Computed values

[derived from our DFT code (r²SCAN) and from the RPA on formation and cohesion (on r²SCAN's orbitals)] RuHfSr2O6 (I4/m): shift in formation energy E_f on going from DFT to RPA = 0.05 eV atom⁻¹
[derived from VASP (r²SCAN) and from the RPA on formation and cohesion (on r²SCAN's orbitals)] Cu4SrAs2 (R-3m): shift in formation energy E_f on going from DFT to RPA = -0.01 eV atom⁻¹
[derived from ABINIT (r²SCAN) and from the RPA on formation and cohesion (on r²SCAN's orbitals)] La2SbSe (R-3m): shift in formation energy E_f on going from DFT to RPA = 0.14 eV atom⁻¹
[derived from our DFT code (r²SCAN) and from the RPA on formation and cohesion (on r²SCAN's orbitals)] HfMnF6 (Fm-3m): shift in formation energy E_f on going from DFT to RPA = 0.08 eV atom⁻¹
[derived from our DFT code (r²SCAN) and from the RPA on formation and cohesion (on r²SCAN's orbitals)] InSe (I4/mmm): shift in formation energy E_f on going from DFT to RPA = 0.04 eV atom⁻¹
[derived from ABINIT (r²SCAN) and from the RPA on formation and cohesion (on r²SCAN's orbitals)] InI (Cmcm): shift in formation energy E_f on going from DFT to RPA = -0.01 eV atom⁻¹
[derived from ABINIT (r²SCAN) and from the RPA on formation and cohesion (on r²SCAN's orbitals)] RhLa3Se2 (P-3m1): shift in formation energy E_f on going from DFT to RPA = 0.15 eV atom⁻¹
[derived from VASP (r²SCAN) and from the RPA on formation and cohesion (on r²SCAN's orbitals)] CoCuGa3 (P3m1): shift in formation energy E_f on going from DFT to RPA = -0.04 eV atom⁻¹
[derived from VASP (r²SCAN) and from the RPA on formation and cohesion (on r²SCAN's orbitals)] Sc4SnO (C2/c): shift in formation energy E_f on going from DFT to RPA = 0.02 eV atom⁻¹
[derived from VASP (r²SCAN) and from the RPA on formation and cohesion (on r²SCAN's orbitals)] ordered CuI0.75Br0.25 (Pm): shift in formation energy E_f on going from DFT to RPA = -0.09 eV atom⁻¹
[derived from VASP (r²SCAN) and from the RPA on formation and cohesion (on r²SCAN's orbitals)] Cu2AtI (I-42d): shift in formation energy E_f on going from DFT to RPA = -0.14 eV atom⁻¹
[derived from VASP (r²SCAN) and from the RPA on formation and cohesion (on r²SCAN's orbitals)] half-Heusler PtScSb: shift in formation energy E_f on going from DFT to RPA = 0.07 eV atom⁻¹
[derived from VASP (r²SCAN) and from the RPA on formation and cohesion (on r²SCAN's orbitals)] CrInF6 (R-3): shift in formation energy E_f on going from DFT to RPA = 0.18 eV atom⁻¹
[derived from our DFT code (r²SCAN) and from the RPA on formation and cohesion (on r²SCAN's orbitals)] NiAs-type NiTe: shift in formation energy E_f on going from DFT to RPA = -0.04 eV atom⁻¹